Relaxed structures from a DFT study of Be on Ga's site in GaP (F-43m)

They can include metastable forms, forms that only their symmetry keeps from distorting, and reference structures, such as a clean host or a free molecule. Many lattices were held, and may come from another functional. Learned potentials proposed many of the starting structures, and made any amorphous part.

A supercell with the defect (1 Be, 107 Ga and 108 P atoms, charge -1), relaxed in r2SCAN:
216
Lattice="0 0 16.3558 0 16.3559 0 -16.3559 0 0" pbc="T T T"
Ga -10.916 0 0
Ga -5.441 0 -0.001
Ga -13.676 2.681 0.025
Ga -8.178 2.724 0
Ga -10.915 5.441 0.003
Ga -0.001 5.439 0.001
Ga -13.632 8.178 0
Ga -8.177 8.178 0
Ga -2.723 8.178 0
Ga -5.44 10.915 0.002
Ga 0.001 10.915 0
Ga -8.178 13.633 0
Ga -2.682 13.673 0.022
Be -0.001 16.352 0.001
P -15.082 1.274 1.274
P -1.277 15.079 1.275
P -9.544 1.362 1.362
P -4.077 1.361 1.359
P -12.285 4.071 1.356
P -6.813 4.087 1.363
P -1.362 4.075 1.36
P -14.994 6.812 1.362
P -9.545 6.811 1.361
P -4.086 6.813 1.363
P -12.269 9.543 1.363
P -6.81 9.546 1.361
P -1.362 9.544 1.362
P -14.995 12.279 1.361
P -9.543 12.27 1.363
P -4.072 12.284 1.356
P -12.279 14.995 1.361
P -6.812 14.994 1.362
Ga -13.673 0.025 2.682
Ga -8.178 0 2.723
Ga -16.331 2.681 2.681
Ga -10.913 2.724 2.724
Ga -5.442 2.719 2.719
Ga -13.633 5.443 2.723
Ga -2.718 5.442 2.718
Ga -8.178 5.45 2.724
Ga -10.906 8.178 2.724
Ga -5.45 8.179 2.724
Ga 0 8.178 2.724
Ga -13.637 10.914 2.719
Ga -8.177 10.906 2.724
Ga -2.723 10.913 2.724
Ga -10.913 13.637 2.719
Ga -5.442 13.632 2.723
Ga -0.024 13.674 2.683
Ga -2.682 16.333 2.68
P -12.283 1.357 4.073
P -6.813 1.363 4.087
P -1.361 1.361 4.076
P -15 4.072 4.072
P -9.543 4.087 4.087
P -4.087 4.088 4.087
P -12.27 6.813 4.086
P -6.814 6.815 4.088
P -1.362 6.813 4.086
P -14.993 9.543 4.087
P -9.541 9.542 4.088
P -4.086 9.543 4.087
P -12.269 12.269 4.088
P -6.812 12.27 4.086
P -1.356 12.284 4.073
P -14.994 14.996 4.076
P -9.543 14.994 4.086
P -4.072 15 4.071
Ga -10.914 0.003 5.442
Ga 0.001 0.001 5.439
Ga -13.632 2.724 5.443
Ga -2.718 2.719 5.442
Ga -16.353 5.442 5.441
Ga -5.449 5.45 5.449
Ga -13.632 8.178 5.45
Ga -2.723 8.179 5.45
Ga -0.002 10.915 5.441
Ga -13.637 13.638 5.443
Ga -8.178 13.632 5.449
Ga -2.723 13.633 5.443
Ga -5.44 16.354 5.44
Ga -8.178 2.725 5.45
Ga -10.906 5.451 5.451
Ga -8.178 8.178 5.451
Ga -10.906 10.906 5.45
Ga -5.45 10.906 5.45
P -14.994 1.362 6.812
P -9.544 1.361 6.812
P -4.086 1.363 6.812
P -12.269 4.087 6.813
P -6.814 4.088 6.815
P -1.362 4.087 6.812
P -14.995 6.812 6.811
P -9.541 6.815 6.815
P -4.087 6.815 6.815
P -12.268 9.541 6.815
P -6.814 9.542 6.814
P -1.36 9.545 6.811
P -14.993 12.27 6.813
P -9.541 12.269 6.815
P -4.086 12.27 6.812
P -12.269 14.994 6.813
P -6.811 14.996 6.81
P -1.361 14.995 6.811
Ga -13.632 0 8.178
Ga -8.178 0 8.178
Ga -2.723 0.001 8.177
Ga -10.906 2.724 8.178
Ga -5.449 2.724 8.178
Ga 0 2.724 8.178
Ga -13.632 5.45 8.178
Ga -8.178 5.451 8.178
Ga -2.723 5.45 8.178
Ga -10.905 8.178 8.178
Ga -5.45 8.178 8.178
Ga 0 8.179 8.179
Ga -13.632 10.907 8.179
Ga -8.178 10.905 8.178
Ga -2.724 10.907 8.178
Ga -10.906 13.632 8.179
Ga -5.45 13.632 8.177
Ga 0 13.633 8.178
P -12.27 1.363 9.544
P -6.811 1.361 9.545
P -1.362 1.362 9.543
P -14.993 4.087 9.543
P -9.541 4.088 9.542
P -4.086 4.087 9.543
P -12.268 6.815 9.542
P -6.814 6.815 9.542
P -1.36 6.811 9.545
P -14.995 9.545 9.546
P -9.541 9.541 9.542
P -4.087 9.541 9.541
P -12.27 12.27 9.544
P -6.815 12.268 9.541
P -1.362 12.27 9.544
P -14.994 14.994 9.544
P -9.545 14.995 9.545
P -4.087 14.993 9.543
Ga -5.441 0.002 10.914
Ga 0 0 10.916
Ga -13.638 2.719 10.914
Ga -8.178 2.724 10.906
Ga -2.723 2.723 10.913
Ga -10.906 5.45 10.907
Ga -0.002 5.441 10.915
Ga -5.45 5.45 10.905
Ga -13.632 8.178 10.907
Ga -8.178 8.178 10.905
Ga -2.723 8.177 10.907
Ga -16.353 10.915 10.915
Ga -10.906 10.905 10.906
Ga -5.45 10.906 10.906
Ga -13.633 13.633 10.914
Ga -8.179 13.632 10.906
Ga -2.719 13.638 10.913
Ga -10.915 16.354 10.915
P -14.995 1.36 12.279
P -9.544 1.363 12.27
P -4.072 1.355 12.283
P -12.269 4.088 12.269
P -6.813 4.087 12.269
P -1.356 4.071 12.284
P -14.993 6.812 12.27
P -9.541 6.814 12.269
P -4.086 6.812 12.269
P -12.269 9.543 12.27
P -6.815 9.541 12.268
P -1.362 9.543 12.27
P -14.999 12.284 12.285
P -9.543 12.269 12.269
P -4.087 12.269 12.268
P -12.284 15 12.284
P -6.813 14.993 12.269
P -1.361 14.995 12.279
Ga -8.179 0 13.632
Ga -10.915 2.719 13.638
Ga -5.443 2.723 13.632
Ga -13.638 5.442 13.639
Ga -8.178 5.449 13.632
Ga -2.723 5.442 13.632
Ga -10.906 8.178 13.633
Ga -5.45 8.177 13.632
Ga 0.001 8.177 13.633
Ga -13.632 10.912 13.633
Ga -8.179 10.906 13.632
Ga -2.718 10.913 13.636
Ga -10.913 13.632 13.632
Ga -5.443 13.637 13.636
Ga -2.683 0.023 13.673
Ga -0.023 2.681 13.673
Ga -16.332 13.674 13.674
Ga -13.674 16.332 13.674
P -12.28 1.361 14.996
P -6.813 1.362 14.993
P -14.996 4.076 14.996
P -9.544 4.086 14.993
P -4.072 4.071 14.999
P -12.27 6.812 14.994
P -6.811 6.811 14.995
P -1.362 6.811 14.994
P -14.993 9.543 14.994
P -9.545 9.545 14.995
P -4.086 9.543 14.993
P -12.283 12.283 15
P -6.813 12.269 14.993
P -1.36 12.278 14.994
P -9.544 14.994 14.994
P -4.078 14.995 14.993
P -1.274 1.272 15.079
P -15.08 15.08 15.081
Ga -2.681 2.68 16.329
Ga -13.673 13.673 16.332
Ga -5.441 5.441 16.354
Ga -10.914 10.915 16.354
